DFT results

CaNiAl₆ (P4/mmm, No. 123) | DFT (r2SCAN) | bare plasma frequency ωpl 5.22 eV | Fermi velocity vF (rms) 7.65 ×10⁵ m/s | product of resistivity and mean free path 15.0 ×10⁻¹⁶ Ω m² | lowest free-carrier plasma energy 4.60 eV | largest intraband plasma frequency 5.51 eV | resistivity × MFP along the best axis 14.0 ×10⁻¹⁶ Ω m²
Ca₃BeON₂ (P4/mmm, No. 123) | r2SCAN shifted to the HSE06 gap | theoretical blueshift of the absorption onset from the bandgap 0.72 eV | direct absorption edge (α = 10 μm⁻¹) 3.59 eV | direct optical absorption coefficient α at λ = 589 nm 0.00 per μm | photovoltaic efficiency limit of a 0.5 μm film from direct optical transitions 3.4 %
Pd₃Se₄ (Fd3̄m, No. 227) | DFT (r2SCAN) | avg. Bader charge (Pd) 0.24 e | avg. Bader charge (Se) -0.18 e
ordered Mg₂.₅Zn₀.₅Pd₂ (P4/mmm, No. 123) | DFT (r2SCAN) | average Bader volume of Mg 5.7 Å3 | average Bader volume of Pd 26.5 Å3 | average Bader volume of Zn 25.7 Å3
Li₃Sc₃HfSe₈ (R3̄m, No. 166) | DFT (r2SCAN) | average Bader volume of Li 3.9 Å3 | average Bader volume of Sc 10.7 Å3 | average Bader volume of Hf 13.1 Å3 | average Bader volume of Se 34.1 Å3
Zr₃Pt₂Ga₄ (C2/m, No. 12) | DFT (r2SCAN) | resistivity–mean free path product along the worst axis 44.5 ×10⁻¹⁶ Ω m²
Y₄NiZn (F4̄3m, No. 216) | DFT (r2SCAN) | average Bader volume of Y 21.0 Å3 | average Bader volume of Ni 30.3 Å3 | average Bader volume of Zn 30.2 Å3
Na₂Ba₆Cr₂Ru₂O₁₇ (P6₃/mmc, No. 194) | DFT (r2SCAN) | incompressibility 80 GPa
CuZn₂Ga₈ (P4/mmm, No. 123) | DFT (r2SCAN) | resistivity–mean free path product along the worst axis 9.18 ×10⁻¹⁶ Ω m²
InSb (indium antimonide) (P4₂/mnm, No. 136) | r2SCAN+rVV10 | m*_DOS (electrons) 0.018 m₀ | effective DOS Nc (T = 300 K) 6.2e+16 cm^-3 | CB1–CB2 separation 0.74 eV | hole effective mass 0.47 m₀ | valence-band density-of-states effective mass 1.0 m₀ | effective density of states at the valence band edge at 300 K 2.5e+19 cm^-3 [expt.: InSb (F-43m): hole mass 0.4 m_e]
ZnS2O6·6H2O (P-1) | r2SCAN+SOC | magnitude of the valence-band spin splitting 0.00 meV | linear-in-k valence-band spin-splitting parameter 0.00 eV Å | magnitude of the conduction-band spin splitting 0.00 meV | k-linear conduction-band spin-splitting coefficient 0.00 eV Å
DyNiAl4 (Cmcm) | DFT (r2SCAN) | volume per atom 16.9 A^3/atom
CH₃O₃PSn (tin(II) methylphosphonate) (P2₁/c, No. 14) | r2SCAN+rVV10 | electron effective mass parallel to the layers 0.82 m₀ | m*_DOS (electrons) 0.96 m₀ | effective DOS Nc (T = 300 K) 2.4e+19 cm^-3 | CB1–CB2 separation 0.02 eV | hole effective mass 3.6 m₀ | in-plane hole effective mass 2.7 m₀
HfCo₂P₂ (I4/mmm, No. 139) | DFT (r2SCAN) | real permittivity ε′ at 633 nm 1.3 | imaginary dielectric function ε2(633 nm) 21
BaMn(SO₄)₂ (P321, No. 150) | r2SCAN+U | shear modulus G 25.8 GPa | Young's modulus (Y) 60.9 GPa | Poisson's ratio (μ) 0.18 | ρ 3.69 g cm⁻³ | K 28.1 GPa | universal anisotropy index A^U 1.1
Y₃Ni₂ (Cmmm, No. 65) | DFT (r2SCAN) | shear modulus G 21.0 GPa | Young's modulus (Y) 56.9 GPa | Poisson's ratio (μ) 0.35 | ρ 5.57 g cm⁻³ | K 64.3 GPa | universal anisotropy index A^U 1.5 [expt.: Y3Ni2 (P41212): density 5.52 g/cm³ (X-ray density, X-ray diffraction)]
Ca₂WO₅ (C2, No. 5) | r2SCAN+SOC | magnitude of the valence-band spin splitting 0.00 meV | magnitude of the conduction-band spin splitting 78 meV | k-linear conduction-band spin-splitting coefficient 0.32 eV Å
Hf₃Pt₃As₄ (I4̄3d, No. 220) | DFT (r2SCAN) | minimum platinum–arsenic bond distance d_min 2.55 Å | minimum hafnium–platinum bond distance d_min 2.76 Å
Pd₂Ag₆Au₃ (P1̄, No. 2) | DFT (r2SCAN) | Pd 4d electron count per atom (filled states) 9.5 | normalized first moment of the occupied Pd 4d projected density of states about EF -2.17 eV | Ag 4d electron count per atom (filled states) 9.9 | normalized first moment of the occupied Ag 4d projected density of states about EF -4.63 eV | Au 5d electron count per atom (filled states) 9.8 | normalized first moment of the occupied Au 5d projected density of states about EF -4.28 eV
SrY₃Mg₄ (P4/mmm, No. 123) | DFT (r2SCAN) | color coordinate L* 77 | color coordinate a* 2 | CIELAB yellow-blue coordinate b* 2 | CIELAB chroma C* 3
La2Pt8B (Amm2) | DFT (r2SCAN) | shear modulus G 61.0 GPa | Young's modulus (Y) 164 GPa | Poisson's ratio (μ) 0.35 | ρ 15.6 g cm⁻³ | K 177 GPa | universal anisotropy index A^U 0.60
MgSiF₆ (magnesium hexafluorosilicate) (Fm3̄m, No. 225) | DFT (r2SCAN) | Si 3p electron count per atom (filled states) 0.6 | band center ε_3p − E_VBM of occupied Si states -4.48 eV | F 2p electron count per atom (filled states) 5.7 | band center ε_2p − E_VBM of occupied F states -2.14 eV
C₂H₇BaO₈P (P2₁/c, No. 14) | r2SCAN+rVV10 | minimum hydrogen–oxygen bond distance d_min 0.98 Å | minimum hydrogen–carbon bond distance d_min 1.10 Å | minimum carbon–oxygen bond distance d_min 1.25 Å | minimum phosphorus–oxygen bond distance d_min 1.50 Å | minimum barium–oxygen bond distance d_min 2.69 Å
Na₂BiInCl₆ (R3, No. 146) | r2SCAN shifted to the HSE06 gap+SOC | theoretical blueshift of the absorption onset from the bandgap 0.03 eV | direct absorption edge (α = 10 μm⁻¹) 2.80 eV | direct optical absorption coefficient α at λ = 589 nm 0.00 per μm | photovoltaic efficiency limit of a 0.5 μm film from direct optical transitions 6.5 %